We ran DFT (PBEsol) on the (010) surface of Cs2PbSbH in P21/m (7.0 Å film) and found that its computed bandgap energy is 0.91 eV.
When a two-dimensional (2D) nanosheet of AsP<sub>3</sub> in Pm (N = 2 layers) is calculated with HSE12, the computed bandgap energy is 2.11 eV.
We ran r2SCAN meta-GGA on RhPt<sub>2</sub>Cu<sub>5</sub> intermetallic in I4/mmm and found that its computed bandgap energy is 0.00 eV.
When ordered Cs<sub>0.5</sub>Rb<sub>0.5</sub>InBr<sub>2</sub> in C2 is calculated with evGW0@r2SCAN, the computed bandgap energy is 4.06 eV.
When a sheet of ZrTe2 in R-3m (4 layers) is calculated with HSE06+D3(BJ), the computed bandgap energy is 0.00 eV.
We ran HSEsol on CdBr<sub>2</sub> (cadmium bromide) in C2/m and found that its computed bandgap energy is 3.93 eV. As measured, CdBr2 (R-3m) has a band gap of 4.5 eV.
We ran HSEsol on Y<sub>2</sub>CoZn intermetallic in P4/mmm and found that its computed bandgap energy is 0.00 eV.
We ran PBEsol+DMFT on the (1 1 0) surface plane of MnFeNiGa intermetallic in F-43m (6.0-Å-thick slab) and found that its computed bandgap energy is 0.00 eV.
We ran EV93 on FePTe (0 0 1) in P2<sub>1</sub>/c (13.7-Å-thick slab) and found that its computed bandgap energy is 0.00 eV.
When Sc2IrCuAl4 in Pm is calculated with r2SCAN meta-GGA, the computed bandgap energy is 0.00 eV.
When Ag<sub>4</sub>SnSe<sub>5</sub> (silver tin selenide) in I4/m is calculated with HISS, the computed bandgap energy is 0.00 eV.
When the (1 0 0) surface plane of Ca<sub>2</sub>Pd<sub>2</sub>Bi intermetallic in C2/c (19.4-Å-thick slab) is calculated with DFT (PBEsol), the computed bandgap energy is 0.00 eV.